Task: estimate the PBE0-D3(BJ)//ωB97X-D3(BJ) result for the gas-phase dissociative ionization e⁻ + TaCl5(NMe3) → TaCl4(NMe3)⁺ + Cl + 2 e⁻ (remark: not checked against measurements).
Answer: thermochemical threshold energy at 0 K 9.98 eV